BiSc3(BO3)4 (#155), p-type carriers by r2SCAN with spin–orbit coupling → thermopower S with 1e+18 carriers/cm³ at 600 K 754 μV/K, thermopower S with 1e+19 carriers/cm³ at 600 K 555 μV/K, thermopower S with 1e+20 carriers/cm³ at 600 K 357 μV/K, thermopower S with 1e+21 carriers/cm³ at 600 K 160 μV/K
ZrSnO4 (C2/c), electrons by r2SCAN with spin–orbit coupling → thermopower S with 1e+18 carriers/cm³ at 600 K -642 μV/K, thermopower S with 1e+19 carriers/cm³ at 600 K -445 μV/K, thermopower S with 1e+20 carriers/cm³ at 600 K -261 μV/K, thermopower S with 1e+21 carriers/cm³ at 600 K -108 μV/K
Ba2MoO3F4 (#9), negative charge carriers (e⁻) by HSE06 with spin–orbit coupling → thermopower S with 1e+18 carriers/cm³ at 600 K -754 μV/K, thermopower S with 1e+19 carriers/cm³ at 600 K -555 μV/K, thermopower S with 1e+20 carriers/cm³ at 600 K -357 μV/K, thermopower S with 1e+21 carriers/cm³ at 600 K -162 μV/K
B2 TiOs, p-type carriers by HSE06 with spin–orbit coupling → thermopower S with 1e+18 carriers/cm³ at 600 K -1 μV/K, thermopower S with 1e+19 carriers/cm³ at 600 K -1 μV/K, thermopower S with 1e+20 carriers/cm³ at 600 K -1 μV/K, thermopower S with 1e+21 carriers/cm³ at 600 K 5 μV/K
Sr6GaN5 (#193), negative charge carriers (e⁻) by r2SCAN with spin–orbit coupling (remark: The undoped crystal's own electrons and holes change the coefficient by 10 μV/K or more up to 10¹⁸ per cm³ at 600 K and up to 10¹⁹ at 900 K, and the second set's often at heavier doping and lower temperature too. Those values hang on the gap, and on giving electrons and holes the same relaxation time. r2SCAN usually makes a gap too narrow. HSE06 gives these bands a gap of 1.17 eV) → thermopower S with 1e+18 carriers/cm³ at 600 K -416 μV/K, thermopower S with 1e+19 carriers/cm³ at 600 K -254 μV/K, thermopower S with 1e+20 carriers/cm³ at 600 K -100 μV/K
cubic CdS (#216), negative charge carriers (e⁻) by HSE06 with spin–orbit coupling → thermopower S with 1e+18 carriers/cm³ at 600 K -359 μV/K, thermopower S with 1e+19 carriers/cm³ at 600 K -175 μV/K, thermopower S with 1e+20 carriers/cm³ at 600 K -54 μV/K
AgIn3Se5 (P1), electrons by r2SCAN with spin–orbit coupling → thermopower S with 1e+18 carriers/cm³ at 600 K -321 μV/K, thermopower S with 1e+19 carriers/cm³ at 600 K -146 μV/K, thermopower S with 1e+20 carriers/cm³ at 600 K -48 μV/K
ordered CuGa0.5Al0.5Te2 (#82), negative charge carriers (e⁻) by HSE06 with spin–orbit coupling → thermopower S with 1e+18 carriers/cm³ at 600 K -521 μV/K, thermopower S with 1e+19 carriers/cm³ at 600 K -328 μV/K, thermopower S with 1e+20 carriers/cm³ at 600 K -165 μV/K, thermopower S with 1e+21 carriers/cm³ at 600 K -68 μV/K
rhombohedral Al4C3, negative charge carriers (e⁻) by HSE06 with spin–orbit coupling → thermopower S with 1e+18 carriers/cm³ at 600 K -612 μV/K, thermopower S with 1e+19 carriers/cm³ at 600 K -415 μV/K, thermopower S with 1e+20 carriers/cm³ at 600 K -228 μV/K, thermopower S with 1e+21 carriers/cm³ at 600 K -68 μV/K
RbVO2(SeO4)·3H2O (#4), negative charge carriers (e⁻) by r2SCAN with spin–orbit coupling → thermopower S with 1e+18 carriers/cm³ at 600 K -784 μV/K, thermopower S with 1e+19 carriers/cm³ at 600 K -586 μV/K, thermopower S with 1e+20 carriers/cm³ at 600 K -387 μV/K, thermopower S with 1e+21 carriers/cm³ at 600 K -184 μV/K
La2ScInO6 (#14), p-type carriers by HSE06 with spin–orbit coupling → thermopower S with 1e+18 carriers/cm³ at 600 K 678 μV/K, thermopower S with 1e+19 carriers/cm³ at 600 K 481 μV/K, thermopower S with 1e+20 carriers/cm³ at 600 K 292 μV/K, thermopower S with 1e+21 carriers/cm³ at 600 K 146 μV/K
CuAlZrS4 (#74), p-type carriers by r2SCAN with spin–orbit coupling (remark: The undoped crystal's own electrons and holes change the coefficient by 10 μV/K or more up to 10¹⁸ per cm³ at 300 K, up to 10¹⁹ at 600 K and up to 10²⁰ at 900 K, and the second set's often at heavier doping and lower temperature too. Those values, of which some even have their sign reversed, hang on the gap, and on giving electrons and holes the same relaxation time. r2SCAN usually makes a gap too narrow. HSE06 gives these bands a gap of 0.86 eV) → thermopower S with 1e+18 carriers/cm³ at 600 K -39 μV/K, thermopower S with 1e+19 carriers/cm³ at 600 K 208 μV/K, thermopower S with 1e+20 carriers/cm³ at 600 K 266 μV/K, thermopower S with 1e+21 carriers/cm³ at 600 K 102 μV/K
SiTe (#36), negative charge carriers (e⁻) by HSE06 with spin–orbit coupling → thermopower S with 1e+18 carriers/cm³ at 600 K -506 μV/K, thermopower S with 1e+19 carriers/cm³ at 600 K -310 μV/K, thermopower S with 1e+20 carriers/cm³ at 600 K -131 μV/K, thermopower S with 1e+21 carriers/cm³ at 600 K -57 μV/K
Al2(PO4)(OH)3 (C2/m), holes by HSE06 with spin–orbit coupling → thermopower S with 1e+18 carriers/cm³ at 600 K 782 μV/K, thermopower S with 1e+19 carriers/cm³ at 600 K 584 μV/K, thermopower S with 1e+20 carriers/cm³ at 600 K 386 μV/K, thermopower S with 1e+21 carriers/cm³ at 600 K 190 μV/K
Ag3CrO4F (#215), p-type carriers by HSE06 with spin–orbit coupling → thermopower S with 1e+18 carriers/cm³ at 600 K 718 μV/K, thermopower S with 1e+19 carriers/cm³ at 600 K 520 μV/K, thermopower S with 1e+20 carriers/cm³ at 600 K 323 μV/K, thermopower S with 1e+21 carriers/cm³ at 600 K 142 μV/K
beta-WSi2, negative charge carriers (e⁻) by r2SCAN with spin–orbit coupling (remark: The undoped crystal's own electrons and holes change the coefficient by 10 μV/K or more up to 10¹⁹ per cm³ at 300 K, up to 10²⁰ at 600 K and up to 10²⁰ at 900 K, and the second set's often at heavier doping and lower temperature too. Those values, of which some even have their sign reversed, hang on the gap, and on giving electrons and holes the same relaxation time. HSE06 gives these bands a gap of 0.41 eV) → thermopower S with 1e+18 carriers/cm³ at 600 K -15 μV/K, thermopower S with 1e+19 carriers/cm³ at 600 K -58 μV/K, thermopower S with 1e+20 carriers/cm³ at 600 K -189 μV/K, thermopower S with 1e+21 carriers/cm³ at 600 K -117 μV/K
LiAlSe2 (#33), negative charge carriers (e⁻) by r2SCAN with spin–orbit coupling → thermopower S with 1e+18 carriers/cm³ at 600 K -572 μV/K, thermopower S with 1e+19 carriers/cm³ at 600 K -384 μV/K, thermopower S with 1e+20 carriers/cm³ at 600 K -238 μV/K, thermopower S with 1e+21 carriers/cm³ at 600 K -101 μV/K
BaLaCuTeS2 (Cmcm), holes by r2SCAN with spin–orbit coupling (remark: The undoped crystal's own electrons and holes change the coefficient by 10 μV/K or more up to 10¹⁸ per cm³ at 900 K, and the second set's often at heavier doping and lower temperature too. Those values hang on the gap, and on giving electrons and holes the same relaxation time. r2SCAN usually makes a gap too narrow. HSE06 gives these bands a gap of 1.60 eV) → thermopower S with 1e+18 carriers/cm³ at 600 K 617 μV/K, thermopower S with 1e+19 carriers/cm³ at 600 K 419 μV/K, thermopower S with 1e+20 carriers/cm³ at 600 K 224 μV/K, thermopower S with 1e+21 carriers/cm³ at 600 K 63 μV/K
K2PdF4 (#12), p-type carriers by HSE06 with spin–orbit coupling (remark: The holes are so heavy that they may hop rather than move in bands, which the calculation assumes) → thermopower S with 1e+18 carriers/cm³ at 600 K 827 μV/K, thermopower S with 1e+19 carriers/cm³ at 600 K 628 μV/K, thermopower S with 1e+20 carriers/cm³ at 600 K 430 μV/K, thermopower S with 1e+21 carriers/cm³ at 600 K 228 μV/K
TaNiP (#62), negative charge carriers (e⁻) by HSE06 with spin–orbit coupling → thermopower S with 1e+18 carriers/cm³ at 600 K 17 μV/K, thermopower S with 1e+19 carriers/cm³ at 600 K 15 μV/K, thermopower S with 1e+20 carriers/cm³ at 600 K -5 μV/K, thermopower S with 1e+21 carriers/cm³ at 600 K -69 μV/K
Mg2ZnN2 (#12), negative charge carriers (e⁻) by r2SCAN with spin–orbit coupling (remark: The undoped crystal's own electrons and holes change the coefficient by 10 μV/K or more up to 10¹⁸ per cm³ at 900 K, and the second set's often at heavier doping and lower temperature too. Those values hang on the gap, and on giving electrons and holes the same relaxation time. r2SCAN usually makes a gap too narrow. HSE06 gives these bands a gap of 1.71 eV) → thermopower S with 1e+18 carriers/cm³ at 600 K -395 μV/K, thermopower S with 1e+19 carriers/cm³ at 600 K -206 μV/K, thermopower S with 1e+20 carriers/cm³ at 600 K -70 μV/K
Cu2MgGeSe4 (#121), negative charge carriers (e⁻) by HSE06 with spin–orbit coupling → thermopower S with 1e+18 carriers/cm³ at 600 K -348 μV/K, thermopower S with 1e+19 carriers/cm³ at 600 K -172 μV/K, thermopower S with 1e+20 carriers/cm³ at 600 K -97 μV/K
PbTi2O6 (#12), p-type carriers by r2SCAN with spin–orbit coupling (remark: The undoped crystal's own electrons and holes change the coefficient by 10 μV/K or more up to 10¹⁸ per cm³ at 900 K, and the second set's often at heavier doping and lower temperature too. Those values hang on the gap, and on giving electrons and holes the same relaxation time. r2SCAN usually makes a gap too narrow. HSE06 gives these bands a gap of 2.24 eV) → thermopower S with 1e+18 carriers/cm³ at 600 K 796 μV/K, thermopower S with 1e+19 carriers/cm³ at 600 K 597 μV/K, thermopower S with 1e+20 carriers/cm³ at 600 K 399 μV/K, thermopower S with 1e+21 carriers/cm³ at 600 K 208 μV/K
Ca3AlAs3 (#62), p-type carriers by HSE06 with spin–orbit coupling → thermopower S with 1e+18 carriers/cm³ at 600 K 545 μV/K, thermopower S with 1e+19 carriers/cm³ at 600 K 351 μV/K, thermopower S with 1e+20 carriers/cm³ at 600 K 180 μV/K, thermopower S with 1e+21 carriers/cm³ at 600 K 63 μV/K